DFT results

crystal & space group & functional & basal-plane ρλ [10⁻¹⁶ Ω m²] & ρ × λ parallel to the c axis [10⁻¹⁶ Ω m²] & Poisson's ratio (Hill) & isotropic aggregate VP [km s⁻¹] & vt (polycrystal) [km s⁻¹] & Debye temperature derived from elastic moduli [K] \\
\hline
tetragonal Rh2CuAl3 & P4/mmm, tetragonal & DFT (PBEsol) & 18.83 & 12.75 & 0.276 & 6.443 & 3.586 & 504.8 \\